First-principles data

bulk solid phase of ZrF4 in C2/c, etch reaction ZrF4(s) + CH3OH(g) → ZrF3(OCH3)(g) + HF(g)
functional: r²SCAN+rVV10
overall reaction energy per atom removed: 2.97 eV

(0001) facet of LaF3, reaction La* + 3 F* + 2 THF(g) → La vacancy + LaF3(THF)2(g) at a top La atom (originally bonded to 9 F), lateral cell area of 1.33 nm²
functional: HSE06-D3(BJ)//r²SCAN+rVV10
remark: not checked against measurements
overall reaction energy per atom removed: 4.02 eV

F-terminated α-Al2O3(0001) (15.3 F/nm²), reaction Al* + 3 F* + 2 Ga(NMe2)3(g) → Al vacancy + AlF(NMe2)2(g) + 2 GaF(NMe2)2(g) at a top Al atom (originally bonded to 3 O and 3 F), lateral cell area of 1.37 nm²
functional: rev-vdW-DF2//r²SCAN+rVV10
remark: r2SCAN+rVV10 missed its lab check on which materials etch
overall reaction energy per atom removed: 4.53 eV

GaF3(01-12) at its fivefold site, reaction Ga* + 3 F* + 3 CH3OH(g) → Ga vacancy + Ga(OCH3)3(g) + 3 HF(g) at a top Ga atom (originally bonded to 5 F), 2.01 nm² cell
functional: RPBE//r²SCAN+rVV10
remark: r2SCAN+rVV10 missed its lab check on which materials etch
overall reaction energy per atom removed: 3.26 eV

bulk solid phase of HfF4 in C2/c, etch reaction HfF4(s) + 4 HCOOH(g) → Hf(HCOO)4(g) + 4 HF(g)
functional: ωB97M-V//r²SCAN+rVV10
remark: only r2SCAN+rVV10 has a lab check's verdict
overall reaction energy per atom removed: 3.25 eV

(10-14) facet of NiCl2, reaction Ni* + 2 Cl* + HCOOH(g) → Ni vacancy + NiCl(HCOO)(g) + HCl(g) at a top Ni atom (originally bonded to 5 Cl), lateral cell area of 1.44 nm²
functional: ωB97M-V//r²SCAN+rVV10
remark: r2SCAN+rVV10 missed its lab check on which materials etch
overall reaction energy per atom removed: 3.65 eV

(110) facet of ZnF2, reaction Zn* + 2 F* + 2 pyridine(g) → Zn vacancy + ZnF2(py)2(g) (py = pyridine) at a top Zn atom (originally bonded to 5 F), lateral cell area of 1.65 nm²
functional: rev-vdW-DF2//r²SCAN+rVV10
remark: not checked against measurements
overall reaction energy per atom removed: 1.22 eV

bulk solid phase of ZnCl2 in Pna21, etch reaction ZnCl2(s) + 2 NMe3(g) → ZnCl2(NMe3)2(g)
functional: HSE06-D3(BJ)//r²SCAN+rVV10
remark: only r2SCAN+rVV10 has a lab check's verdict
overall reaction energy per atom removed: -0.44 eV

fluorinated β-Ga2O3(010), with 11.6 F per nm², reaction Ga* + 3 F* + 2 NH3(g) → Ga vacancy + GaF3(NH3)2(g) at a top Ga atom (originally bonded to 3 F and 2 O), 1.37 nm² cell
functional: RPBE//r²SCAN+rVV10
remark: not checked against measurements; the surface is metastable, as it has a lower form
overall reaction energy per atom removed: 0.29 eV

bulk solid phase of ScF3 in Pm-3m, etch reaction ScF3(s) + Hacac(g) → ScF2(acac)(g) + HF(g)
functional: RPBE//r²SCAN+rVV10
remark: only r2SCAN+rVV10 has a lab check's verdict
overall reaction energy per atom removed: 1.81 eV

glassy AlF3, reaction Al* + 3 F* + 3 Hhfac(g) → Al vacancy + Al(hfac)3(g) + 3 HF(g) at a top Al atom (originally bonded to 5 F), lateral cell area of 1.39 nm²
functional: rev-vdW-DF2//r²SCAN+rVV10
remark: r2SCAN+rVV10 missed its lab check on which materials etch; one site of one small amorphous model
overall reaction energy per atom removed: 2.47 eV

glassy HfF4, reaction Hf* + 4 F* + 3 SiCl4(g) → Hf vacancy + HfFCl3(g) + 3 SiFCl3(g) at a top Hf atom (originally bonded to 6 F), lateral cell area of 1.39 nm²
functional: rev-vdW-DF2//r²SCAN+rVV10
remark: r2SCAN+rVV10 missed its lab check on which materials etch; one site of one small amorphous model
overall reaction energy per atom removed: 1.42 eV

non-crystalline HfO2 with 6.7 F atoms per square nanometre, reaction Hf* + 4 F* + 3 SiBr4(g) → Hf vacancy + HfFBr3(g) + 3 SiFBr3(g) at a top Hf atom (originally bonded to 5 F and 1 O), lateral cell area of 1.19 nm²
functional: rev-vdW-DF2//r²SCAN+rVV10
remark: r2SCAN+rVV10 missed its lab check on which materials etch; one patch of a glass that a learned potential made; the surface is metastable, as it has a lower form
overall reaction energy per atom removed: 2.62 eV

bulk MgO in Fm-3m, etch reaction MgO(s) + 2 Htfac(g) → Mg(tfac)2(g) + H2O(g) (tfac = trifluoroacetylacetonate)
functional: RPBE//r²SCAN+rVV10
remark: only r2SCAN+rVV10 has a lab check's verdict
overall reaction energy per atom removed: -0.36 eV

(100) facet of LiF, reaction Li* + F* + CH3CN(g) → Li vacancy + LiF(CH3CN)(g) at a top Li atom (originally bonded to 5 F), lateral cell area of 1.18 nm²
functional: rev-vdW-DF2//r²SCAN+rVV10
remark: not checked against measurements
overall reaction energy per atom removed: 2.96 eV

bare rutile SnO2(110), reaction Sn* + 4 HCOOH(g) → Sn vacancy holding 4 H + Sn(HCOO)4(g) at a top Sn atom (originally bonded to 5 O), 1.29 nm² cell
functional: HSE06-D3(BJ)//r²SCAN+rVV10
remark: r2SCAN+rVV10 missed its lab check on which materials etch; sensitive to the slab's thickness; the last uptake includes an O atom's return to its site
overall reaction energy per atom removed: -1.53 eV

amorphous AlOF, reaction Al* + 3 F* + SiCl4(g) → Al vacancy + AlF2Cl(g) + SiFCl3(g) at a top Al atom (originally bonded to 4 F and 2 O), in a rebuilt form of the surface, 1.39 nm² cell
functional: rev-vdW-DF2//r²SCAN+rVV10
remark: r2SCAN+rVV10 missed its lab check on which materials etch; one site of one small amorphous model
overall reaction energy per atom removed: 4.43 eV

bulk solid phase of MgCl2 in R-3m, etch reaction MgCl2(s) + THF(g) → MgCl2(THF)(g)
functional: ωB97M-V//r²SCAN+rVV10
remark: only r2SCAN+rVV10 has a lab check's verdict
overall reaction energy per atom removed: 1.37 eV

bulk In2O3 in Ia-3, etch reaction 1/2 In2O3(s) + 3 HCOOH(g) → In(HCOO)3(g) + 1.5 H2O(g)
functional: rev-vdW-DF2//r²SCAN+rVV10
remark: only r2SCAN+rVV10 has a lab check's verdict
overall reaction energy per atom removed: 0.14 eV

(10-14) facet of CoCl2, reaction Co* + 2 Cl* + en(g) → Co vacancy + CoCl2(en)(g) (en = ethylenediamine) at a top Co atom (originally bonded to 5 Cl), lateral cell area of 1.49 nm²
functional: HSE06-D3(BJ)//r²SCAN+rVV10
remark: not checked against measurements
overall reaction energy per atom removed: 0.88 eV

fluorinated monoclinic HfO2(-111) surface at a F coverage of 18.3 nm⁻², reaction Hf* + 4 F* + 2 H(Me2amd)(g) → Hf vacancy + HfF2(Me2amd)2(g) + 2 HF(g) (Me2amd = N,N'-dimethylacetamidinate) at a top Hf atom (originally bonded to already come out onto the surface, 6.3 Å from its site, and has 6 F), surface: rebuilt, cell area: 1.31 nm²
functional: ωB97M-V//r²SCAN+rVV10
remark: r2SCAN+rVV10 missed its lab check on which materials etch; the surface has many rebuilt forms, and lower ones may exist; the surface is metastable, as it has a lower form
overall reaction energy per atom removed: 3.47 eV

CuCl2(001), reaction Cu* + 2 Cl* + 2 HCOOH(g) → Cu vacancy + Cu(HCOO)2(g) + 2 HCl(g) at a top Cu atom (originally bonded to 4 Cl), 1.67 nm² cell
functional: r²SCAN+rVV10
remark: this method missed its lab check on which materials etch; a lower magnetic state may exist
overall reaction energy per atom removed: 3.72 eV

elemental Ru in bulk form in P63/mmc, etch reaction Ru(s) + 3 CO(g) → Ru(CO)3(g)
functional: RPBE//r²SCAN+rVV10
remark: only r2SCAN+rVV10 has a lab check's verdict
overall reaction energy per atom removed: -0.35 eV

SnF4(001), reaction Sn* + 4 F* + CH4(g) → Sn vacancy + SnF3(CH3)(g) + HF(g) at a top Sn atom (originally bonded to 6 F), 1.65 nm² cell
functional: r²SCAN+rVV10
remark: this method missed its lab check on which materials etch
overall reaction energy per atom removed: 4.87 eV